Li3Cu5 (space group P3m1) / PBEsol / V/N 12.2 Å3/atom